Mg4In5Bi2 in P-1 by DFT (r2SCAN) => Bader partial charge averaged over Mg sites 1.43 e, Bader partial charge averaged over In sites -0.70 e, Bader partial charge averaged over Bi sites -1.09 e
CsLiSeO4 in P31c by DFT (r2SCAN) => Bader partial charge averaged over Cs sites 0.90 e, Bader partial charge averaged over Li sites 0.91 e, Bader partial charge averaged over Se sites 2.99 e, Bader partial charge averaged over O sites -1.20 e